Calculated properties

[DFT (r2SCAN)] orthorhombic Lu2Cu2SrPbSe6 (Amm2, No. 38): calculated Eg^dir = 1.679 eV
[hybrid DFT (HSE06)] tetragonal KCdPS4 (I-4, No. 82): calculated Eg^dir = 4.245 eV